With DD-PBE0, we obtain for Ge self-diffusion along the Σ9 (221)[1-10] symmetric tilt grain boundary in diamond-cubic Ge (charge 0) (remark: not checked against measurements) an Em(V_Ge) along [1-10] of 0.27 eV and a Ge self-interstitial migration energy along [11-4] of 0.96 eV.